DFT results

Mn substituting for Al at the RuAl(110)/Ta-terminated WC-type TaN(0001) coincidence interface, most stable site, solute coverage 1 atom per 1.51 nm², 6:10 coincidence cell, 24.7° rotation, TaN strained 1.6% and -0.5% by r²SCAN (remark: an idealized interface, with no sites tried inside the TaN) -> shortest Mn-Ru distance from the solute 2.56 Å, shortest Mn-Al distance from the solute 2.83 Å, Bader charge of the Mn solute 0.71 e, Hirshfeld magnetic moment of the Mn solute 3.10 μB, Voronoi volume of the Mn solute 13.5 Å³